DFT results

With HSE06 ΔSCF on r2SCAN+rVV10 geometries, we obtain for an Al atom (bonded to O and 2 C, and to 3 O of the surface) of intact adsorbed AlMe2(OiPr) on pristine α-Al2O3(0001) (coverage 0.73 per nm²) (remark: its lab check passed, but had no case like this; its calibration, in a metal, may not carry over; at best metastable, as a reacted form is lower) a core-level Al 2p3/2 binding energy (from the vacuum level of the adsorbate-free surface, calibrated to one measured line) of 79.87 eV.
Calculations on the D513 Ni2Al3(11-20) / 7 atomic planes of Ta-terminated rock-salt TaN(111) / D513 Ni2Al3(11-20) junction (listed from the bottom up, matched at 4:16:4 surface cells, strained by up to 2.1%, close-packed rows parallel) with LAK + Landauer transport (remark: the same calculation in r2SCAN missed its lab check on sharp joins of pure metals; an idealized interface) yield a specific resistance of 3.78 fΩ m², a mean electron reflection probability of 67.5 % and a Landauer conductance per area of 0.1785 ×10¹⁵ S/m².